amorphous HfO2 on amorphous InGaZnO4, In atom (bonded to 6 O at 2.11 to 2.33 Å; 4.5 Å into the amorphous InGaZnO4 from the interface) in a stack by HSE06 (remark: one small model of the interface) -> q_IAO(In) in the ground state 1.24 e
coherent epitaxial film of In0.5Ga0.5As on the (001) surface of InP, In atom (bonded to 2 P at 2.55 Å and 2 As at 2.62 Å; 0.8 Å into the InP from the interface) in a stack by HSE06 (remark: one small model of the interface; the alloy is an ordered stand-in) -> q_IAO(In) in the ground state 0.28 e
a-SiO2/a-InGaZnO4 stack, In atom (bonded to 6 O at 2.11 to 2.26 Å; 2.5 Å from the defect's centre; 6.5 Å into the amorphous InGaZnO4 from the interface) at an O vacancy with added H (charge +3; 6.3 Å into the amorphous InGaZnO4 from the interface) in a stack by HSE06 (remark: one small model of the interface; includes a wider rearrangement of the stack; atoms move off their sites; the passivant doesn't stay bonded at the defect) -> q_IAO(In) in the ground state 1.20 e
a-HfO2/a-InGa3Zn2O8 stack, In atom (bonded to 4 O at 2.06 to 2.49 Å and 1 N at 2.17 Å; bonded to the added N; 6.0 Å into the amorphous InGa3Zn2O8 from the interface) at an O vacancy with added N (charge 0; spin moment 1 μB; 6.4 Å into the amorphous InGa3Zn2O8 from the interface) in a stack by HSE06 (remark: one small model of the interface) -> q_IAO(In) in the ground state 1.19 e
a-HfO2/a-In2O3 stack, In atom (bonded to 4 O at 2.06 to 2.16 Å; 0.9 Å into the amorphous HfO2 from the interface) in a stack by HSE06 (remark: one small model of the interface) -> q_IAO(In) in the ground state 1.22 e
a-Al2O3/a-InGaZnO4 stack, In atom (bonded to 3 O at 2.11 to 2.31 Å and 1 Al at 2.87 Å; 2.0 Å from the defect's centre; 0.9 Å into the amorphous InGaZnO4 from the interface) at an O vacancy (charge 0; 0.4 Å into the amorphous Al2O3 from the interface) in a stack by HSE06 (remark: one small model of the interface; includes a wider rearrangement of the stack) -> q_IAO(In) in the ground state 0.78 e
a-HfO2/a-In3GaZn2O8 stack, In atom (bonded to 5 O at 2.08 to 2.20 Å; 2.2 Å from the defect's centre; 2.4 Å into the amorphous In3GaZn2O8 from the interface) at an O vacancy (charge 0; 1.6 Å into the amorphous In3GaZn2O8 from the interface) in a stack by HSE06 (remark: one small model of the interface) -> q_IAO(In) in the ground state 0.93 e